Computed values

compound & space group & functional & result \\
\hline
Cu2C3S3 & P-1 & GGA-PBEsol & lattice parameter a 3.807 Å; lattice parameter b 8.243 Å; c-axis length 8.284 Å; mass density 3.750 g/cm³; avg. NN distance r_NN 1.738 Å \\
InSbTe3 & Cmc21, no. 36 & r2SCAN+D3(BJ) & atomic volume 33 A^3/atom \\